Computed values

formula	theory	total energy with respect to the P3m1 structure [meV atom⁻¹]
rock salt carborundum	GFN1-xTB (tight binding)	824.3